- HfO2: polar orthorhombic HfO2 with 1 C and 1 La added, and 1 Hf and 2 O removed, in charge state +1, structure 931e11: PBEsol energy relative to the starting structure -0.08 eV